Computed values

crystal & space group & system & method & remark & isotropic ⁶³Cu hyperfine coupling a [MHz] \\
\hline
anatase TiO2 & I41/amd & Cu on Ti's site, charge -1, spin 1, about D2d symmetry, nucleus: Cu with 6 O at 1.96 to 1.99 Å, part of the defect and with the most spin & DD-PBE0 on HSE06 geometries & transition-metal guests' couplings missed their lab check; much of the isotropic part may be the PAW potential's error; the orbital term is left out, and may be large & -241 \\
HfZrO$_4$ & Pc, no. 7 & hafnium-site copper (Cu$_{Hf}$), polar orthorhombic phase, Hf and Zr in alternate (001) planes, charge -1, spin 1, about C1 symmetry, nucleus: Cu with 5 O at 1.93 to 2.09 Å, part of the defect and with the most spin & PBEsol on HSE06 geometries & transition-metal guests' couplings missed their lab check; much of the isotropic part may be the PAW potential's error; the orbital term is left out, and may be large & -165 \\
alpha-quartz SiO$_2$ & - & silicon-site copper (Cu$_{Si}$), charge -2, spin 1/2, about C2 symmetry, nucleus: Cu with 4 O at 1.87 to 1.93 Å, part of the defect and with the most spin & HSE & transition-metal guests' couplings missed their lab check; much of the isotropic part may be the PAW potential's error; the orbital term is left out, and may be large & -213 \\
monoclinic ZrO2 & P21/c & Cu on Zr's site, charge -2, spin 1/2, about C1 symmetry, nucleus: Cu with 4 O at 1.91 to 2.10 Å, part of the defect and with the most spin & HSE & transition-metal guests' couplings missed their lab check; much of the isotropic part may be the PAW potential's error; the orbital term is left out, and may be large & -311 \\